Simulation summary

Crystal	Symmetry	System	Theory	Direction-averaged surface stress (tensile positive) [N/m]
Ag2PdF4	No. 139	(101) surface plane, top layer AgF2, then Pd	r2SCAN	0.4
rock-salt YBi	Fm-3m	(100) surface, ending in YBi over YBi	r2SCAN+rVV10	1.1
Ca5As3	No. 193	(0001) surface plane, top layer half a layer of Ca, then Ca3As3	r2SCAN+rVV10	-0.1
V2Al5Ge5	No. 63	(010) surface plane, top layer Al, then Ge and 2 Al	r2SCAN	1.5